## H diffusion into the Ru(10-10) surface, H coverage 10.1 nm⁻² (7 atoms/cell), the most weakly held atom hopping from its lowest-energy site in the top 2.15 Å to its lowest-energy site 2.15–4.3 Å down, the rest remaining on the surface, no tunneling
BEEF-vdW + harmonic transition-state theory on rescaled rev-vdW-DF2 geometries and vibrations results
remark: not checked against measurements; the saddle leads to a state with another adatom moved
log10 of the rate constant in s⁻¹ (200 °C): 5.5
log10 of the rate constant in s⁻¹ (300 °C): 6.8
log10 of the rate constant in s⁻¹ (400 °C): 7.7

## titanium diboride [P6/mmm, No. 191], solute Ge atoms, chemical potentials bounded by the elemental phases or spontaneous vacancy formation, competing compounds not considered
optB86b-vdW on r2SCAN geometries results
remark: not checked against measurements; may not be converged with the cell's size; this route is in doubt
equilibrium activation energy of diffusion as an interstitial, from its most stable site (Ti-rich): 10.29 eV
equilibrium activation energy of diffusion as an interstitial, from its most stable site (B-rich): 9.20 eV

## a-In-Ga-O (cation ratio In:Ga = 1:2), O atom (neighbours Ga at 1.78 Å (which has 4 O), Ga at 1.84 Å (4 O), In at 2.25 Å (6 O); 3.31 Å from the defect) at an O vacancy holding one H (charge -1; as H on metal; the missing O was bonded to 3 Ga; nearest metals Ga at 2.0 Å, Ga at 2.0 Å, Ga at 2.6 Å, In at 3.2 Å and Ga at 3.3 Å)
LAK on r2SCAN geometries results
remark: such values missed their lab check; a learned potential made the glass; metals trap two of the electrons, and in HSE06 such forms are almost never as stable as charge +1
quadrupole coupling C_Q of ¹⁷O: -3.77 MHz
field-gradient asymmetry η: 0.75

## InAl3As4 [P-43m], Re on In's site, an ordered alloy, with the pure elements as reservoirs
r2SCAN with HSE06 band edges results
remark: not checked against measurements
formation energy with Fermi level in mid gap: 3.49 eV
most stable charge with Fermi level in mid gap: 0.00 e